Calculated properties

Compound  System  Method  Remark  Result
gaseous Ge(OEt)4  name: tetraethoxygermane  G0W0@ωB97X-D3(BJ)//ωB97X-D3(BJ)  not checked against measurements  binding energy of occupied level 18 counted down from the HOMO, degenerate levels counted once 20.3 eV; binding energy of occupied level 19 counted down from the HOMO, degenerate levels counted once 21.0 eV; binding energy of occupied level 20 counted down from the HOMO, degenerate levels counted once 24.0 eV; binding energy of occupied level 21 counted down from the HOMO, degenerate levels counted once 30.4 eV; binding energy of occupied level 22 counted down from the HOMO, degenerate levels counted once 31.3 eV
NH2 adsorbed on bare Ge(111), with adatoms and rest atoms (2×2)  coverage 0.60 per nm², intact  r2SCAN+rVV10  the gap nearly closes, so it's sensitive to the cell and method; at best metastable, as a reacted form is lower in r2SCAN+rVV10  slab deformation energy 0.60 eV; adsorbate distortion energy 0.02 eV; interaction energy of the deformed adsorbate and surface -3.29 eV; ΔEc,nl on adsorption (nonlocal dispersion term) -0.09 eV; zero-point vibrational energy difference upon adsorption 0.17 eV; highest harmonic wavenumber of the adsorbate 3564 1/cm
adsorbate-free Au(111) surface  ordered monolayer of the phosphonic acid C6H2F5O3P (R-PO(OH)2 → RPO3H* + ½ H2, R = pentafluorophenyl), coverage 3.43 molecules nm⁻², 2 per surface cell  rev-vdW-DF2  this kind of calculation missed its lab check; without the herringbone reconstruction  height of the monolayer's topmost atom above that of the uncoated surface, excluding hydrogen atoms 8.5 Å
gallium monoarsenide  Mn at the Ga position, charge -1, spin 5/2, about Td symmetry, nucleus: Mn with 4 As at 2.51 Å, part of the defect and with the most spin  HSE  transition-metal guests' couplings missed their lab check; the orbital term is left out, and may be large  ⁵⁵Mn A-tensor principal component (smallest in magnitude) -67.5 MHz; intermediate-magnitude principal value of the ⁵⁵Mn hyperfine tensor -67.5 MHz; strongest principal component of the manganese-55 hyperfine interaction -67.5 MHz; core-polarization contribution to the ⁵⁵Mn isotropic hyperfine constant -224 MHz